## HF2⁻-induced splitting of Ti(OH)3-OTi(OH)3 (TiO2 model cluster) at its Ti–O bond under aqueous conditions, 1 further explicit water, [etchant] = 1 M, path with the metal binding the incoming group first
r2SCAN-D4/SMD//B3LYP-D4 results
remark: this method missed its lab check; includes the metal's uptake of water; the metal may hold too few waters; with so few waters the separated reactants lie too high, so the etchant seems too reactive; forms with a further bridge, which can be much lower, were left out
Gibbs free energy change from the separated reactants to the product complex at 25 °C: -32.3 kJ/mol

## the aqueous cleavage of the Si-Si bond of SiH(SiH3)2-SiH3 (a cluster model of silicon) by F⁻, 4 further explicit waters, etchant at 1 mol/L, associative path
LC-ωPBE-D3(BJ)/SMD//B3LYP-D4 results
remark: this method missed its lab check
Gibbs free energy change from the separated reactants to the product complex at 25 °C: -4.8 kJ/mol

## HF2⁻-induced splitting of GaCl2(H2O)-OGa(OH)2(H2O) (Ga2O3 model cluster) at its Ga–O bond under aqueous conditions, extra explicit waters: 3, etchant: 1 M, path: new group binds to the metal first
r2SCAN-D4/SMD//B3LYP-D4 results
remark: this method missed its lab check; includes the metal's uptake of water; the metal may hold too few waters; forms with a further bridge, which can be much lower, were left out
Gibbs free energy change from the separated reactants to the product complex at 25 °C: -28.7 kJ/mol

## H2PO4⁻-induced splitting of the Si–N bond of the water-solvated silicon nitride cluster Si(NHSiH3)2(NH2)-NHSiH3, 3 additional explicit H₂O, etchant at 1 mol L⁻¹, associative reaction path
ωB97M-V/C-PCM//B3LYP-D4 results
remark: this method missed its lab check
Gibbs free energy change from the separated reactants to the product complex at 25 °C: -16.0 kJ/mol

## aqueous cleavage of the Si-N bond of SiCl(OH)2-NHSiH3 (a cluster model of nitride with leftover Cl) by F⁻, 3 additional explicit H₂O, etchant at 1 mol L⁻¹, associative reaction path
PBE0-D3(BJ)/SMD//B3LYP-D4 results
remark: this method missed its lab check
Gibbs free energy change from the separated reactants to the product complex at 25 °C: -27.2 kJ/mol

## aqueous Mo-O scission with H3PO4 as the etching species (MoO2(OH)-OMoO2OH cluster for MoO3), extra explicit waters: 4, etchant: 1 M, path: new group binds to the metal first
ωB97M-V/C-PCM//B3LYP-D4 results
remark: this method missed its lab check; includes the metal's uptake of water; the metal may hold too few waters; forms with a further bridge, which can be much lower, were left out
Gibbs free energy change from the separated reactants to the product complex at 25 °C: -22.0 kJ/mol

## Si(OH)F2–OSiH3 + H2O (aqueous Si–O cleavage, SiO2 cluster model), 2 additional explicit water molecules, pure water, associative mechanism
r2SCAN-D4/SMD//B3LYP-D4 results
remark: this method missed its lab check
Gibbs free energy change from the separated reactants to the product complex at 25 °C: 10.0 kJ/mol

## cleavage of the Ge–Ge bond in the Ge cluster model Ge(GeH3)(OH)2-GeH3 by aqueous OH⁻, 4 additional explicit H₂O, etchant at 1 mol L⁻¹, associative reaction path
LC-ωPBE-D3(BJ)/SMD//B3LYP-D4 results
remark: this method missed its lab check
Gibbs free energy change from the separated reactants to the product complex at 25 °C: 5.0 kJ/mol

## the aqueous cleavage of the Si-N bond of Si(NHSiH3)2(OH)-NHSiH3 (a cluster model of silicon nitride) by HO2⁻ (keeping its O-O bond), 3 further explicit waters, etchant at 1 mol/L, associative path
PBE0-D3(BJ)/SMD//B3LYP-D4 results
remark: this method missed its lab check
Gibbs free energy change from the separated reactants to the product complex at 25 °C: -12.3 kJ/mol

## aqueous cleavage of the Si-B bond of SiH2(OH)-BH3⁻ (a cluster model of boron-doped silicon) by F⁻ with NH4⁺, 3 more waters included explicitly, 1 mol dm⁻³ etchant with its components already associated, proceeds directly with no adduct
LC-ωPBE-D3(BJ)/SMD//B3LYP-D4 results
remark: this method missed its lab check
Gibbs free energy change from the separated reactants to the product complex at 25 °C: -50.0 kJ/mol

## splitting of the Si–N linkage of Si(NHSiH3)2(NH2)-NHSiH3 (a molecular model of silicon nitride) by a pair of HF molecules in aqueous media, associative route in 1 M pre-associated etchant with 3 extra explicit solvent waters
LC-ωPBE-D3(BJ)/SMD//B3LYP-D4 results
remark: this method missed its lab check
Gibbs free energy change from the separated reactants to the product complex at 25 °C: -85.8 kJ/mol

## cleavage of the Ge–Ge bond in the Ge cluster model GeH2(GeH3)-GeH3 by aqueous OH⁻, no added explicit waters, c(etchant) = 1 mol dm⁻³, via an associative pathway
PBE0-D3(BJ)/SMD//B3LYP-D4 results
remark: this method missed its lab check; with so few waters the separated reactants lie too high, so the etchant seems too reactive
Gibbs free energy change from the separated reactants to the product complex at 25 °C: 37.8 kJ/mol

## the aqueous cleavage of the Si-Si bond of Si(OH)2-Si on an edge of a ten-atom cage cut from silicon and capped with H, as on a (100) face (a cluster model of silicon) by HF2⁻ with NH4⁺, 3 further explicit waters, etchant at 1 mol/L, its parts already together, associative path
PBE0-D3(BJ)/SMD//B3LYP-D4 results
remark: this method missed its lab check
Gibbs free energy change from the separated reactants to the product complex at 25 °C: -61.7 kJ/mol

## aqueous Hf-O scission with HF as the etching species (Hf(OH)3-OHf(OH)3 cluster for HfO2), extra explicit waters: 4, etchant: 1 M, path: new group binds to the metal first
LC-ωPBE-D3(BJ)/SMD//B3LYP-D4 results
remark: this method missed its lab check; includes the metal's uptake of water; the metal may hold too few waters; forms with a further bridge, which can be much lower, were left out
Gibbs free energy change from the separated reactants to the product complex at 25 °C: -139.3 kJ/mol

## aqueous Ge-O scission with H3PO4 as the etching species (Ge(OH)3-OGe(OH)3 cluster for GeO2), 2 additional explicit H₂O, etchant at 1 mol L⁻¹, associative reaction path
ωB97M-V/SMD//B3LYP-D4 results
remark: this method missed its lab check
Gibbs free energy change from the separated reactants to the product complex at 25 °C: 9.3 kJ/mol

## the aqueous cleavage of the Si-O bond of Si(OH)-O at a corner of the prism Si6O9, on the edge between its two triangles, whose other corners bear H (a cluster model of SiO2) by water (helped by H3PO4), 3 further explicit waters, etchant at 1 mol/L, associative path
ωB97M-V/SMD//B3LYP-D4 results
remark: this method missed its lab check
Gibbs free energy change from the separated reactants to the product complex at 25 °C: 24.2 kJ/mol